DFT results

Within r²SCAN, Hf4CN2 (C2/m, #12) is found to have a compression modulus of 220 GPa.

Within HSE, CaLaBiHfO6 (R3, #146) is found to have a calculated electronic band gap of 4.27 eV.

TiMoGa2Ge2 (F222, #22) was studied in r²SCAN, where its V/N equals 15.4 Å^3/atom.

ScTiN2 (P4/nmm, #129) was studied in r²SCAN, where its V/N equals 10.4 Å^3/atom.